When Pb₇PtI₁₆ (lead platinum iodide) [P1̄, triclinic] (spin-restricted) is calculated with rev-vdW-DF2, the mean atomic volume is 41.6 A^3/atom.
When silver-doped SnS with a dopant concentration of 10^19.1 cm⁻³, grown at 300 °C and anion share 1 is calculated with r2SCAN, the log₁₀ of the valence-band hole concentration in cm⁻³ is 19.50, the E_A − E_V is 0.00139 eV, the compensating charge density (log10 of the value in cm⁻³) is 12.52 and the supersaturation expressed as a chemical potential difference is 0.0193 eV.
We ran vdW-DF-cx on RbKI (rubidium potassium iodide) [R3m, rhombohedral] and found that its D_calc is 2.32 g/cm3 and its density of states at the Fermi energy is 0.342 per eV per atom.
We ran PBEsol on Si: the Si(001) surface with 1 B, 1 Cl and 2 Si added, structure 475bb0 and found that its energy change from the start is 0.46 eV.
We ran r2SCAN on titanium tetrafluoride [I4/mmm, tetragonal] and found that its formation energy per atom is -3.59 eV per atom. In experiments on TiF4 (amorphous), the formation enthalpy is -1649.3 kJ/mol (298 K).
When the (100) face of Lu-Ir compound Lu₅Ir₂ [C2/c, monoclinic] is calculated with r2SCAN, the vacuum work function is 2.78 eV.
When LiSnIO₆ [P312, trigonal] is calculated with r2SCAN+rVV10, the magnetic moment per atom is 0.00 μ_B/atom.
When TlPb2BrCl6 [P21/m] is calculated with r2SCAN+rVV10, the D_calc is 5.28 g/cm3 and the cohesive energy of the solid is 2.96 eV per atom.
When barium zincate [Cmcm, orthorhombic] (ion: Zn, by: vacancy, directions: 1) is calculated with r2SCAN (on a learned potential's structures, which DFT didn't relax again where its forces were small, with any size correction from that potential's own relaxations), the zinc vacancy migration energy is 1.45 eV.
We ran r2SCAN, against HSE06's band edges on substitutional P on the S site (P_S) in BaAg₂S₂ (barium silver sulfide) [P3̄m1, trigonal] and found that its dopant's acceptor transition level relative to the VBM is 0.84 eV and its depth of the deepest CTL from the closest band edge is 0.84 eV.
We ran PBEsol Born-Oppenheimer dynamics on Cd knocked out of GaAs at −2% strain and found that its E_d is 6.71 eV.
When the (202̄1) face of La₃CuSnS₇ (lanthanum copper tin sulfide) [P6₃, hexagonal] is calculated with r2SCAN, the surface energy σ is 0.74 J m⁻².
We ran r2SCAN on the (202̄1) face of YRh₃B₂ (yttrium rhodium boride) [P6/mmm, hexagonal] and found that its surface energy σ is 1.96 J m⁻².
When the (0001) face of KSnP (potassium tin phosphide) [P6₃mc, hexagonal] is calculated with r2SCAN+rVV10 (remark: may be polar), the surface energy σ is 0.58 J m⁻².
When LaOsSi [P4/nmm] is calculated with r2SCAN, the mean atomic volume is 21.7 A^3/atom.
When the Ba-Pd-Sn compound Ba₅Pd₃Sn₂ [Cmcm, orthorhombic] is calculated with r2SCAN+rVV10, the computed bandgap energy is 0.00 eV.